Computed values

When a Re(0001)/WO3(001) (monoclinic tungsten trioxide structure) stack is calculated with r2SCAN+rVV10 (remark: the interface didn't stay intact), the interlayer distance at the interface is 1.03 Å. We ran r2SCAN+rVV10 on W(110) on CaWO4(001) (scheelite structure) and found that its interlayer distance at the interface is 1.68 Å. We ran r2SCAN+rVV10 on a Co(0001)/Sr-terminated SrSnO3(010) (orthorhombic perovskite structure) stack and found that its interlayer distance at the interface is 2.48 Å. We ran r2SCAN+rVV10 on a Mo(110)/YF3(111) (β-YF3 structure) stack and found that its interlayer distance at the interface is 2.18 Å. When an Ir(001)/SrF2(110) (fluorite structure) stack is calculated with r2SCAN+rVV10, the interlayer distance at the interface is 2.22 Å. We ran r2SCAN+rVV10 on an Ag(001)/HfO2(001) (tetragonal zirconia structure) stack and found that its interlayer distance at the interface is 2.17 Å. We ran r2SCAN+rVV10 on a Ti(0001)/NiSi(011) (MnP structure) stack and found that its interlayer distance at the interface is 1.46 Å. We ran r2SCAN+rVV10 on a Zr(0001)/Sr-terminated SrHfO3(101) (orthorhombic perovskite structure) stack and found that its interlayer distance at the interface is 2.57 Å. When a Sn(100)/SnO2(110) (rutile structure) stack is calculated with r2SCAN+rVV10, the interlayer distance at the interface is 2.03 Å. When Ag(111) on InTaO4(010) (wolframite structure) is calculated with r2SCAN+rVV10, the interlayer distance at the interface is 2.16 Å. When a TiAl(101)/Mg-terminated KMgF3(001) (cubic perovskite structure) stack is calculated with r2SCAN+rVV10, the interlayer distance at the interface is 2.30 Å. We ran r2SCAN+rVV10 on a W(110)/CoO-terminated PtCoO2(01−11) (delafossite structure) stack and found that its interlayer distance at the interface is 1.37 Å. When a Rh(111)/WO3(−101) (monoclinic tungsten trioxide structure) stack is calculated with r2SCAN+rVV10, the interlayer distance at the interface is 1.63 Å. When a Pd(001)/KTaO3(110) (cubic perovskite structure) stack is calculated with r2SCAN+rVV10, the interlayer distance at the interface is 1.76 Å. When an In(101)/TiO2(110) (rutile structure) stack is calculated with r2SCAN+rVV10, the interlayer distance at the interface is 2.10 Å. We ran r2SCAN+rVV10 on a Nb(110)/NaCl(110) (rock salt structure) stack and found that its interlayer distance at the interface is 2.11 Å. We ran r2SCAN+rVV10 on a TiN(001)/PbWO4(101) (scheelite structure) stack and found that its interlayer distance at the interface is 2.16 Å. We ran r2SCAN+rVV10 on Cu(001) on La-ended La2SiO5(010) (X1 oxyorthosilicate structure) and found that its interlayer distance at the interface is 1.79 Å. We ran r2SCAN+rVV10 on Co(0001) on SnO2(100) (rutile structure) (remark: the interface didn't stay intact) and found that its interlayer distance at the interface is 1.31 Å. When CuZn(110) on ZrSiO4(100) (zircon structure) is calculated with r2SCAN+rVV10, the interlayer distance at the interface is 1.97 Å. When Rh(111) on Sr-ended SrZrO3(010) (orthorhombic perovskite structure) is calculated with r2SCAN+rVV10, the interlayer distance at the interface is 2.30 Å. When Os(0001) on C(001) (diamond structure) is calculated with r2SCAN+rVV10, the interlayer distance at the interface is 1.96 Å. We ran r2SCAN+rVV10 on a Co(0001)/Sr-terminated SrHfO3(101) (orthorhombic perovskite structure) stack and found that its interlayer distance at the interface is 2.52 Å. We ran r2SCAN+rVV10 on a Ni(001)/Ta2O5(100) (B-type pentoxide structure) stack and found that its interlayer distance at the interface is 1.66 Å.